Computed values

r²SCAN+rVV10//rev-vdW-DF2 run on I atom transfer from adsorbed SiF₂I₂ to the Si-terminated (112) surface of tetragonal MoSi₂, leaving SiF₂I* (remark: not checked against measurements) finished: reaction energy with each species adsorbed separately = -1.59 eV
r²SCAN + transition-state theory run on H interstitial in amorphous In₂O₃, N = 180 atoms, sample 4 (remark: a learned potential made the glass; the activation energy is too high, to judge by measurements) finished: activation energy of diffusion for the defect in the +1 charge state, 100–400 °C = 1.28 eV, common logarithm of the pre-exponential diffusion constant D₀ in cm² s⁻¹, charge state +1, 100 to 400 °C = -1.1
RPBE + Boltzmann transport run on φ-AgIn₂ (I4/mcm, no. 140) (remark: the same calculation in r2SCAN missed its lab check) finished: a-axis phonon-limited resistivity at 373 K = 19.2 μΩ cm, c-axis phonon-limited resistivity at 373 K = 23.0 μΩ cm, average electrical resistivity over crystal directions at 373 K, phonon scattering only = 20.3 μΩ cm
HSE run on an N vacancy near the interface of SiO2 on the polar faces of GaN, 1.3 Å into the GaN from interface 1, the Ga face, (0001), of GaN against SiO2, at a site bonded to 4 Ga (remark: one site in one model; a metastable level; the defect moves or rebonds away from this site; includes a wider rearrangement of the stack; not converged with the cell's size; this method missed its lab check) finished: E(+2/+1) − E_V, with E_V of amorphous SiO₂ = 2.57 eV, (+2/+1) charge transition level below the CBM of amorphous SiO₂ = 4.90 eV
scalar-relativistic CCSD(T) run on isolated B⁰–P⁰ atom pair, energies in the center-of-mass system, collision at zero impact parameter, lowest state found (remark: not checked against measurements) finished: minimum internuclear distance at a collision energy of 1 eV = 1.318 Å, minimum internuclear distance at a collision energy of 3 eV = 1.259 Å, minimum internuclear distance at a collision energy of 10 eV = 1.128 Å, minimum internuclear distance at a collision energy of 30 eV = 0.934 Å, minimum internuclear distance at a collision energy of 100 eV = 0.658 Å, minimum internuclear distance at a collision energy of 300 eV = 0.4526 Å
LDA run on HfO₂ in the polar orthorhombic phase (space group Pca2_1, No. 29) with uncompensated V_O on 1.56% of O sites, unstressed, Hf₃₂O₆₃ simulation cell, uniform polarization switching through a tetragonal intermediate structure (remark: the same calculation in r2SCAN+rVV10 missed its lab check; real films switch at far lower fields) finished: E_c,int from the path's maximum slope, forward direction = 19.8 MV/cm, E_c,int from the path's maximum slope, backward direction = 19.4 MV/cm
ωB97M-V/SMD//B3LYP-D4 run on first transition state in the aqueous cleavage of the Si-C bond of Si(CH2SiH3)2(OH)-CH2SiH3 (a cluster model of SiC or SiCO) by F⁻, 3 further explicit waters, etchant at 1 mol/L, associative path; at this point: Si-F forms finished: Wiberg bond index of the Si–C bond to the leaving group = 0.81, charge of the central Si in Knizia's intrinsic atomic orbital scheme = 1.54 e, IAO partial charge of the leaving carbon atom = -1.07 e, bond order (Wiberg) of the nascent Si–F bond = 0.19
HSE06 ΔSCF on r²SCAN geometries run on wurtzite GaN (P63mc), interstitial H next to interstitial H, charge 0, atom: Ga with 4 N at 1.93 to 1.99 Å, 1.9 Å from the defect (remark: such values missed their lab check, which had only other elements) finished: binding-energy shift of the Ga 2p photoemission peak from its position in the defect-free material = 0.08 eV